Computed values

[r2SCAN+rVV10] HoDy2Rb3S6 in C2/m, #12: density of states effective mass for electrons = 1.3 m_e, N_c at 300 K = 3.8e+19 cm^-3, CB1–CB2 separation = 0.50 eV, m_h* = 0.90 m_e, m_dh* = 1.7 m_e, 300 K effective density of valence-band states N_V = 5.8e+19 cm^-3
[r²SCAN] RhTlNa2O4 in P2/m, #10: density of states effective mass for electrons = 0.61 m_e, N_c at 300 K = 1.2e+19 cm^-3, CB1–CB2 separation = 1.55 eV, m_h* = 1.6 m_e, m_dh* = 2.4 m_e, 300 K effective density of valence-band states N_V = 9.3e+19 cm^-3
[r²SCAN] ZnFrF4 in I4/mcm, #140: density of states effective mass for electrons = 11 m_e, N_c at 300 K = 9.1e+20 cm^-3, energy separation to the next conduction band of the same spin = 0.00 eV, m_h* = 2.9 m_e, m_dh* = 9.0 m_e, 300 K effective density of valence-band states N_V = 6.8e+20 cm^-3
[r²SCAN] AuRb2BrF8 in Immm, #71: density of states effective mass for electrons = 38 m_e, N_c at 300 K = 5.8e+21 cm^-3, CB1–CB2 separation = 1.21 eV, m_h* = 5.1 m_e, m_dh* = 7.7 m_e, 300 K effective density of valence-band states N_V = 5.4e+20 cm^-3
[r²SCAN] TaTlO4 in P2/c, #13: density of states effective mass for electrons = 0.97 m_e, N_c at 300 K = 2.4e+19 cm^-3, CB1–CB2 separation = 0.44 eV, m_h* = 1.7 m_e, m_dh* = 3.8 m_e, 300 K effective density of valence-band states N_V = 1.9e+20 cm^-3
[r²SCAN] Ba2PN3 in Cmce, #64: density of states effective mass for electrons = 1.8 m_e, N_c at 300 K = 6.3e+19 cm^-3, CB1–CB2 separation = 0.52 eV, m_h* = 1.7 m_e, m_dh* = 4.6 m_e, 300 K effective density of valence-band states N_V = 2.5e+20 cm^-3
[r²SCAN] MgAl2B28 in Cm: density of states effective mass for electrons = 1.8 m_e, N_c at 300 K = 5.9e+19 cm^-3, CB1–CB2 separation = 1.13 eV, m_h* = 0.83 m_e, m_dh* = 1.5 m_e, 300 K effective density of valence-band states N_V = 4.5e+19 cm^-3
[r2SCAN+U] Ba2V5O24P4 in Cm, #8: density of states effective mass for electrons = 5.8 m_e, N_c at 300 K = 3.5e+20 cm^-3, energy separation to the next conduction band of the same spin = 0.00 eV, E_CBM(opposite spin) − E_CBM = 0.07 eV, m_h* = 4.3 m_e, m_dh* = 4.3 m_e
[r²SCAN] Ag2SrSiSeS3 in P1, #1: density of states effective mass for electrons = 0.29 m_e, N_c at 300 K = 3.9e+18 cm^-3, CB1–CB2 separation = 1.40 eV, m_h* = 0.43 m_e, m_dh* = 0.44 m_e, 300 K effective density of valence-band states N_V = 7.4e+18 cm^-3
[r2SCAN+rVV10] U2YRb3Se6 in C2/m, #12: density of states effective mass for electrons = 1.2 m_e, N_c at 300 K = 3.3e+19 cm^-3, energy separation to the next conduction band of the same spin = 0.00 eV, m_h* = 26 m_e, m_dh* = 13 m_e, 300 K effective density of valence-band states N_V = 1.2e+21 cm^-3
[r2SCAN+rVV10] AcCeN2I in P21/m, #11: density of states effective mass for electrons = 12 m_e, N_c at 300 K = 1.1e+21 cm^-3, CB1–CB2 separation = 0.00 eV, m_h* = 2.0 m_e, m_dh* = 5.2 m_e, 300 K effective density of valence-band states N_V = 3e+20 cm^-3
[r2SCAN+rVV10] Rb3Os2Br9 in P63/mmc: density of states effective mass for electrons = 3.4 m_e, N_c at 300 K = 1.6e+20 cm^-3, CB1–CB2 separation = 0.00 eV, m_h* = 3.8 m_e, m_dh* = 5.7 m_e, 300 K effective density of valence-band states N_V = 3.4e+20 cm^-3